Calculated properties

crystal & space group & system & theory & remark & E$_{vac}$ − E$_{CBM}$ [eV] & expt. \\
\hline
Pt$_2$S$_3$Te & - & 2D slab & DFT-PBE & doubtful & 4.61 & - \\
Pb4SnSe4Te & R3m & (11-20) surface, 6.5 Å film & DFT-PBEsol & - & 4.07 & - \\
sinoite (Si$_2$N$_2$O) & - & (110) surface plane, 14.0 Å film & PBE+D3(BJ) & - & 2.68 & - \\
W3S4Se2 & Cm & sheet, 1 layer & DFT-HSE06 & doubtful: the step to a band edge, which was taken from another method's bands, may not hold here & 3.73 & - \\
HfWO$_4$(100) surface & P2$_1$ & 9.9 Å film & DFT-PBE & - & 4.27 & - \\
cristobalite-type GeO$_2$(001) surface & P4$_1$2$_1$2 & 11.0 Å film & PW91 & - & 6.28 & - \\
GaS & P63mc & sheet, 3 layers & PBE+D3(BJ) & - & 3.93 & - \\
MgHg2S2Se & P3m1 & (11-20) surface, 8.4 Å film & r2SCAN+D4 & - & 4.40 & - \\
AlAs(110) surface & - & 16.2 Å film & HSE06@PBE & - & 4.05 & AlAs (F-43m): electron affinity 3.5 eV (approximate value) \\
BeHgZnTe$_3$(010) surface & Cm & 4.3 Å film & DFT-PBEsol & - & 3.45 & - \\
Zn$_2$PBr & R3m & 2D slab, 2 layers & DFT-r2SCAN & - & 3.76 & - \\
Hf$_2$ZrTiS$_8$ & - & 2D slab & DFT-HSE06 & - & 5.18 & - \\